Calculated properties

an O vacancy with added 2 H near the interface of amorphous Al2O3 on amorphous InGa3Zn2O8, 0.3 Å into the amorphous InGa3Zn2O8 from interface 1 by HSE06 hybrid DFT (remark: one site in one model; includes a wider rearrangement of the stack; a lower structure may be missing; the passivant doesn't stay bonded at the defect; a nearby site is lower; a lower state of another sort isn't counted; an unsure charge correction; its depth differs with its charge; not checked against measurements) → dissociation energy into 2 separate interstitial H atoms 5.5 Å into amorphous InGa3Zn2O8 (positive if bound), Fermi level at the valence band maximum of amorphous InGa3Zn2O8 -2.28 eV, BE (positive if bound) vs. 2 separate interstitial H 5.5 Å into a-InGa3Zn2O8, EF at the a-InGa3Zn2O8 gap centre -2.28 eV